Simulation summary

Q: What does PBE give for a neutral Si vacancy (site 1 of 2) in GeSi3O8 (C2/m) (36-atom cell, from the pure elements) (remark: doubtful: it includes the strain energy of another functional's geometry)?
A: The defect formation energy is 13.8 eV.

Q: What does LDA give for a neutral missing silicon atom (v_Si) (site 4 of 6) in Si6Ge5Sn (P3m1, trigonal) (36-atom cell, μi = μi(pure element)) (remark: doubtful: it includes the strain energy of another functional's geometry)?
A: The defect formation energy is 2.7 eV.

Task: estimate the PET-OMAD-S (machine-learned potential) result for neutral copper on the indium site (Cu_In) in Ag3Cu2In (P-6m2, hexagonal) (24-atom cell, μi = μi(pure element)).
Answer: defect formation energy -0.5 eV

Task: estimate the r2SCAN result for a neutral nitrogen self-interstitial (N_i) in YScN2 (P4/mmm, tetragonal) (32-atom cell, μi = μi(pure element)).
Answer: defect formation energy 2.0 eV

Task: estimate the LAK result for a neutral missing tellurium atom (v_Te) in Hf2SSe2Te (P3m1, trigonal) (+1.2% biaxial epitaxial strain on (0001) (ordered-phase indexing), 24-atom simulation cell, elemental phases as reference) (remark: doubtful: it includes the strain energy of another functional's geometry).
Answer: defect formation energy 2.5 eV

Task: estimate the SevenNet-0 (machine-learned potential) result for a neutral Ti vacancy in HfTiO4 (Pmc21) (24-atom cell, from the pure elements) (remark: doubtful).
Answer: defect formation energy 15.2 eV

Task: estimate the WC result for neutral arsenic on the gallium site (As_Ga) in InGaSbAs (P3m1, trigonal) (36-atom cell, μi = μi(pure element)) (remark: doubtful: it includes the strain energy of another functional's geometry).
Answer: defect formation energy 1.4 eV

Q: What does MACE-MPA-0 (machine-learned potential) give for a neutral C vacancy in SnSi3C4 (P-43m) (32-atom cell, from the pure elements)?
A: The defect formation energy is 1.6 eV.

Q: What does AM05 give for neutral lead on the calcium site (Pb_Ca) in CaPbB4C4 (I422, tetragonal) (40-atom cell, μi = μi(pure element)) (remark: doubtful: it includes the strain energy of another functional's geometry)?
A: The defect formation energy is 3.5 eV.

Task: estimate the PBEsol result for a neutral Li interstitial in NaLiNb2O6 (R3) (40-atom cell, from the pure elements) (remark: doubtful: it includes the strain energy of another functional's geometry).
Answer: defect formation energy -0.4 eV

Task: estimate the MACE-MPA-0 (machine-learned potential) result for a neutral missing titanium atom (v_Ti) in TiNb2TaSi4 (Pmm2, orthorhombic) (32-atom cell, μi = μi(pure element)) (remark: doubtful: it relaxed to a cell whose proportions differ from the given one's by over 8%).
Answer: defect formation energy 1.7 eV

Task: estimate the optB88-vdW result for a neutral missing niobium atom (v_Nb) in HfNbS4 (P-3m1, trigonal) (24-atom cell, μi = μi(pure element)) (remark: doubtful: it includes the strain energy of another functional's geometry).
Answer: defect formation energy 4.7 eV